{"compound": "Li2SrI4", "space_group": "C2/m", "method": "r2SCAN", "lowest zone-centre optic mode frequency (negative when imaginary) [cm⁻¹]": 30.97, "⟨ε∞⟩": 3.108, "direction-averaged n(0)": 1.763}
{"compound": "ZnNi2Ga", "space_group": "Fm-3m", "method": "HSE06", "remark": "without LO-TO splitting", "maximum zone-center phonon frequency (no LO-TO splitting) [cm⁻¹]": 227}
{"compound": "PdPt2Sb2", "space_group": "R-3m", "method": "optB86b-vdW", "remark": "doubtful: it includes the strain energy of another functional's geometry", "enthalpy of formation [eV per atom]": -0.36}
{"compound": "W2TiB2", "space_group": "P4/mbm", "method": "MS1", "enthalpy of formation [eV per atom]": -0.51}
{"compound": "SrCaLa2Pt8", "space_group": "C2/m", "method": "r2SCAN", "density of states N(E) averaged over approximately EF ± 0.4 eV [states/eV per atom]": 0.615, "maximum zone-centre vibrational frequency of the computational cell [cm⁻¹]": 198.3, "excess enthalpy over a mechanical mixture of Immm CaLaPt4 and Immm SrLaPt4 [meV per atom]": 2.796}
{"compound": "MgGa3O", "space_group": "Pm-3m", "method": "TM", "V/N [Å³/atom]": 17.3}
{"compound": "ZnCd2HgS3Se", "space_group": "Pm", "method": "Stillinger-Weber (force field)", "transverse acoustic velocity vT in polycrystalline form [km/s]": 2.448, "elastic-constant Debye temperature TD [K]": 280.3}
{"compound": "SnPbGe2Si8", "space_group": "P1", "method": "PBEsol", "remark": "doubtful: the gap is so narrow that the bands may be crossed or inverted", "calculated minimum direct energy gap [eV]": 0.405}
{"compound": "Mg2ZnC3N6", "space_group": "C2/m", "method": "LDA", "calculated minimum direct energy gap [eV]": 3.129}
{"compound": "CsNdO2", "space_group": "R-3m", "method": "PBEsol", "lowest zone-centre optic mode frequency (negative when imaginary) [cm⁻¹]": 47.32}
{"compound": "Ag2AlBS4", "space_group": "I-4", "method": "PBEsol", "hole effective mass (harmonic mean over directions) [m_e]": 0.838, "Voigt–Reuss–Hill shear modulus [GPa]": 23.88, "Hill Young's modulus EH [GPa]": 65.70, "second-order elastic constant C11 [GPa]": 115.6, "second-order elastic constant C12 [GPa]": 76.61}
{"compound": "InGa4Sb3P2", "space_group": "Imm2", "method": "PBEsol", "K0 [GPa]": 59}
{"compound": "CuGaBr4", "space_group": "I-4", "method": "PBEsol", "second-order elastic constant C33 [GPa]": 21.39, "second-order elastic constant C44 [GPa]": 11.01, "isotropic aggregate VP [km/s]": 2.002, "transverse acoustic velocity vT in polycrystalline form [km/s]": 1.236, "elastic-constant Debye temperature TD [K]": 132.2}
{"compound": "LaLuTa2O8", "space_group": "C2", "method": "r2SCAN", "enthalpy of formation [eV per atom]": -3.50}
{"compound": "ZnHfO3", "space_group": "Pnma", "method": "M11", "calculated VBM–CBM gap [eV]": 10.97}
{"compound": "In2GaAl3N6", "space_group": "P31m", "method": "PBEsol", "transverse acoustic velocity vT in polycrystalline form [km/s]": 4.061, "elastic-constant Debye temperature TD [K]": 585.8}
{"compound": "Zr2TiNb6", "space_group": "Fmmm", "method": "r²SCAN+D3(BJ)", "density of states N(E) averaged over approximately EF ± 0.2 eV [states/eV per atom]": 1.489}
{"compound": "GaB3As4", "space_group": "R3m", "system": "external pressure of 10 GPa", "method": "PBEsol", "V/N [Å³/atom]": 14.4}
{"compound": "CdPt5P", "space_group": "P4/mmm", "system": "on the lattice of MgPt5P", "method": "PET-OMat-S (machine-learned potential)", "lowest zone-centre optic mode frequency (negative when imaginary) [cm⁻¹]": 54.10}
{"compound": "CaYCuAl", "space_group": "F-43m", "method": "r2SCAN", "remark": "without LO-TO splitting", "maximum zone-center phonon frequency (no LO-TO splitting) [cm⁻¹]": 247}
{"compound": "BaCaMo2O8", "space_group": "I-4", "method": "WC", "elastic-constant Debye temperature TD [K]": 333.0}
{"compound": "Co2GaGe2", "space_group": "P-3m1", "method": "PET-OMat-S (machine-learned potential)", "remark": "without LO-TO splitting", "maximum zone-center phonon frequency (no LO-TO splitting) [cm⁻¹]": 294}
{"compound": "In5N2P3", "space_group": "R3m", "method": "PET-MAD-S 1.6+D3(BJ) (machine-learned potential)", "K0 [GPa]": 87}
{"compound": "LiCuS", "space_group": "P-6m2", "method": "PET-OMat-S (machine-learned potential)", "K0 [GPa]": 57}